Calculated properties

According to r²SCAN, rhombohedral AuPdPt2Sc4 [R-3m, no. 166] has a Re ε_r at 633 nm wavelength of -5.6 and an ε″(633 nm) of 6.2. According to r²SCAN, orthorhombic B4CaS7 [Pmn21, no. 31] has a m_e* (DOS) of 1.2 m_e, an effective density of states for electrons at T = 300 K of 3.4e+19 cm^-3, an energy separation to the next conduction band of 0.25 eV, a m_h* of 1.9 m_e, a hole density-of-states effective mass of 4.0 m_e and a valence-band effective DOS at 300 K of 2e+20 cm^-3.